| Formula | Case | Theory | Remark | Shortest bond length between an In atom of the adsorbate and an O atom of the surface [Å] | Shortest bond length between an C atom of the adsorbate and an Al atom of the surface [Å] | Largest-magnitude change in In-C bond length on adsorption (signed) [Å] |
|---|---|---|---|---|---|---|
| InMe3 adsorbed on bare amorphous Al2O3 | coverage 0.90 per nm², intact | r²SCAN+rVV10 | partly dissociated, with a bond stretched by over 18%; one small patch, and a learned potential made the glass; at best metastable, as a reacted form is lower in r2SCAN+rVV10 | 2.19 | 2.02 | 0.549 |